First-principles data

Yb$_{3}$LuO$_{4}$Cl$_{4}$ [Pm] by r²SCAN+D3(BJ) -> conduction-band effective mass 1.28 m₀
RbBaHgBi intermetallic [F$\bar{4}$3m], (110) surface, slab thickness = 11.9 Å by hybrid DFT (HSE06) -> specific surface energy 0.3 J/m²